compound, space group, theory, min. optical phonon freq. at Γ (imag. as negative) [cm⁻¹]
Mg₂HfPt₃, "P3̄m1, no. 164", DFT (PBEsol), 17.80